DFT results

When TiIr2Ga (I4/mmm) is calculated with r²SCAN, the mean atomic volume is 14.3 Å3/atom.